With G0W0@r²SCAN (with r²SCAN's spin-orbit coupling added), we obtain for trigonal LaGaTeO6 (P-31c, #163) a computed least direct gap by G0W0 with spin-orbit coupling of 6.12 eV and a computed excess of the least direct gap over the band gap by G0W0 with spin-orbit coupling of 0.06 eV. Calculations on tetragonal MgGa2Te4 (I-4, #82) with G0W0@r²SCAN (with r²SCAN's spin-orbit coupling added) yield a computed least direct gap by G0W0 with spin-orbit coupling of 2.52 eV and a computed excess of the least direct gap over the band gap by G0W0 with spin-orbit coupling of 0.20 eV. Calculations on cubic PdP4F12 (I-43m, #217) with G0W0@r²SCAN (with r²SCAN's spin-orbit coupling added) yield a computed least direct gap by G0W0 with spin-orbit coupling of 7.66 eV and a computed excess of the least direct gap over the band gap by G0W0 with spin-orbit coupling of 0.00 eV. Calculations on monoclinic SrSnGeO5 (C2/c, #15) with G0W0@r²SCAN (with r²SCAN's spin-orbit coupling added) yield a computed least direct gap by G0W0 with spin-orbit coupling of 5.17 eV and a computed excess of the least direct gap over the band gap by G0W0 with spin-orbit coupling of 0.04 eV. Calculations on ScAl3N4 (Cm) with G0W0@r²SCAN yield a computed least direct gap by G0W0 with spin-orbit coupling of 5.57 eV and a computed excess of the least direct gap over the band gap by G0W0 with spin-orbit coupling of 0.14 eV. Calculations on orthorhombic Bi3AlS6 (Cmc2_1, #36) with G0W0@r²SCAN (with r²SCAN's spin-orbit coupling added) yield a computed least direct gap by G0W0 with spin-orbit coupling of 1.79 eV and a computed excess of the least direct gap over the band gap by G0W0 with spin-orbit coupling of 0.15 eV. With G0W0@r²SCAN (with r²SCAN's spin-orbit coupling added), we obtain for tetragonal PtS (P4_2/m, #84) a computed least direct gap by G0W0 with spin-orbit coupling of 0.85 eV and a computed excess of the least direct gap over the band gap by G0W0 with spin-orbit coupling of 0.00 eV. Calculations on Li2Sn2S3 (C2/c) with G0W0@r²SCAN (with r²SCAN's spin-orbit coupling added) yield a computed least direct gap by G0W0 with spin-orbit coupling of 1.51 eV and a computed excess of the least direct gap over the band gap by G0W0 with spin-orbit coupling of 0.37 eV. With G0W0@r²SCAN (with r²SCAN's spin-orbit coupling added), we obtain for orthorhombic BeSiAs2 (Pna2_1, #33) a computed least direct gap by G0W0 with spin-orbit coupling of 1.95 eV and a computed excess of the least direct gap over the band gap by G0W0 with spin-orbit coupling of 0.24 eV. With G0W0@r²SCAN (with r²SCAN's spin-orbit coupling added), we obtain for monoclinic Zn2Sn2SbP3 (C2, #5) a computed least direct gap by G0W0 with spin-orbit coupling of 0.97 eV and a computed excess of the least direct gap over the band gap by G0W0 with spin-orbit coupling of 0.00 eV. Calculations on Cu2HgSiSe2S2 (C2) with G0W0@r²SCAN (with r²SCAN's spin-orbit coupling added) yield a computed least direct gap by G0W0 with spin-orbit coupling of 0.78 eV and a computed excess of the least direct gap over the band gap by G0W0 with spin-orbit coupling of 0.00 eV. With G0W0@r²SCAN (with r²SCAN's spin-orbit coupling added), we obtain for Ba2TiS4 (Pnma) a computed least direct gap by G0W0 with spin-orbit coupling of 3.55 eV and a computed excess of the least direct gap over the band gap by G0W0 with spin-orbit coupling of 0.00 eV.